Crystal; Symmetry; Case; Method; Remark; Result
ZrNbSn4S6Se6; P3m1, No. 156; -; PBE+D3(BJ); -; volume 22.8 Å³/atom
rock salt zirconium mononitride(110) surface; -; 8.1 Å thick film; PET-OMat-S (machine-learned potential); -; surface energy 2.27 J/m2
epsilon-FeSi; P213; (001) surface, 8.8 Å film; optB86b-vdW; doubtful; work function 4.76 eV
NaCl-type hafnium monocarbide; -; neutral carbon monovacancy (VC), in the carbon-rich limit, using a cell of 32 atoms; MACE-MPA-0 (machine-learned potential); -; formation energy 1.50 eV
L11 NiCu; R-3m; Au substituting for Cu, 25% Au; GGA-PBEsol; -; "lattice constant a 2.537 Å; lattice constant c 12.49 Å; mean distance from the doped site to its 12 nearest neighbours 2.541 Å; change in volume per atom 7.692 %"
Ge3Si5; P3m1, No. 156; neutral silicon monovacancy (VSi) (site 4 of 5), in the silicon-rich limit, using a cell of 32 atoms; r²SCAN; doubtful: it includes the strain energy of another functional's geometry; formation energy 2.79 eV
SnSi2O6; C2, No. 5; -; B3LYP; -; "calculated widest gap near the Fermi level 5.466 eV; calculated gap between filled and empty levels 5.466 eV"
Sb2SSeTe; R3m; sheet, 1 layer; PBE+D3(BJ); -; cleavage energy 0.41 J/m2
Na4Ta3NbO12; Im-3m, No. 229; -; SevenNet-0 (machine-learned potential); doubtful: the cell and its end members may not have kept one structure; energy of mixing from NaTaO3 and NaNbO3 in the Pm-3m structure 0.714 meV/atom
Ge3Si2C; P3m1, No. 156; -; PBE+D3; doubtful: it includes the strain energy of another functional's geometry; formation energy 0.35 eV/atom
InGa4As3Sb2(010) surface; Cm, No. 8; 8.4 Å thick film; GGA-PBEsol; -; ionization energy 4.80 eV
RuGe; Pm-3m, No. 221; -; r²SCAN; -; lattice constant a 3.013 Å